compound  theory  remark  result
P4/nmm BiOF(001) on I-42m Cu2ZnGeS4(001)  r²SCAN+rVV10 with HSE06 band edges  -  valence offset (film less substrate) -2.60 eV; conduction offset (film less substrate) -0.0553 eV
Ag(111)/BaZnF$_4$(110) stack, fit 3  r²SCAN+rVV10  this method failed a lab check: work of separation  work of separation 0.462 J/m²
Li$_2$Te(110) covered by MgPSe$_3$(0001)  r²SCAN+rVV10 with HSE06 band edges  -  valence offset (film less substrate) -1.57 eV; conduction offset (film less substrate) -1.49 eV
HfSi$_2$(021)/CaAgP(10$\bar{1}$0) stack  r²SCAN+rVV10  this method failed a lab check: work of separation  work of separation 1.92 J/m²